Calculated properties

crystal  system  method  remark  spin-up minus spin-down p occupation in the atom's PAW sphere [electrons]
m-hafnia  Ti-O pair (Ti_{Hf}–Oᵢ), charge -1, spin 1/2, about C1 symmetry, nucleus: O with 2 O at 2.03 to 2.30 Å and 3 Hf at 2.12 to 2.32 Å, part of the defect and with the most spin  hybrid DFT (HSE06)  this charge is never the stable one  0.508